HSE06 hybrid DFT run on an In vacancy near the interface of Al2O3 on In-terminated InP(001), 3.5 Å into the InP from interface 1, the upper cation-terminated (001) face of InP against Al2O3, at a site bonded to 4 P (remark: one site in one model; one charge is only metastable; the defect moves or rebonds away from this site; includes a wider rearrangement of the stack; this method missed its lab check) finished: E_t − E_v (0/-1), InP = 1.46 eV, conduction band minimum of InP minus the (0/-1) charge transition level = -0.14 eV, Fermi level above the amorphous Al2O3 VBM at which charge states 0 and -1 have equal formation energy = 3.20 eV, trap depth below the conduction band of amorphous Al2O3, 0/-1 transition = 2.23 eV